Simulation summary

RPBE gives a single Ru adatom on bare CoSi2(111), ending in a Si-Co-Si trilayer (unreacted with the surface) (remark: the same calculation in r2SCAN+rVV10 missed its lab check) a binding energy against the free atom (positive if bound) of 6.16 eV.
HSE06+D3(BJ)//r2SCAN+rVV10 predicts that a single Ti adatom on bare GaAs(110) (including any reaction with the surface) (remark: the same calculation in r2SCAN+rVV10 missed its lab check; it reacts with the surface, and a lower structure may well be missing) has a binding energy against the free atom (positive if bound) of 3.62 eV.